DFT results

DFT (r2SCAN) gives an added Al atom (bonded to 3 O at 1.79 to 1.87 Å; 3.2 Å into the monoclinic HfO2(001) from the electrode's outer plane) at Al on Hf's site (3.2 Å into the monoclinic HfO2(001) from the electrode's outer plane) in a stack of m-phase HfO2(001) contacted on both sides by TaN(001) (remark: one small model of the interface; the stack has a lower, rebuilt form; includes a wider rearrangement of the stack; atoms move off their sites) a net atomic charge of Al from Bader analysis of the ground state of 1.74 e and a number of screening electrons drawn onto the core-hole atom in states within roughly 1 eV of the Fermi energy of 0.02.
DFT (r2SCAN) gives vacancy-mediated aluminum diffusion in cubic Ni3Si [Pm-3m, No. 221] (occupying the Ni lattice site, associated with a missing Ni atom) an aluminum Bader net charge in the minimum-energy state of 2.15 e, a μ(Al) in the lowest-energy state of 0 μB, a ΔV_rel (ground state) of 0.3 Å³, a shortest Al-Ni distance in the lowest-energy state of 2.37 Å and a shortest Al-Si distance in the lowest-energy state of 2.56 Å.
DFT (r2SCAN) gives iridium in an interstitial position in corundum (Al2O3) (charge +1, atom: Al with 4 O at 1.76 to 1.97 Å and 1 Ir at 2.20 Å, 2.2 Å from the defect) a ground-state q_Bader(Al) of 2.43 e and an Al Bader charge variation ΔQ with respect to the perfect lattice of -0.08 e.
DFT (r2SCAN) predicts that lithium in an interstitial position neighboring a substitutional aluminum impurity at the gallium site in β-Ga2O3 (charge +1, on the Ga site with 6 O at 1.94 to 2.07 Å, atom: Al with 6 O at 1.87 to 1.99 Å, part of the defect) has a ground-state q_Bader(Al) of 2.53 e.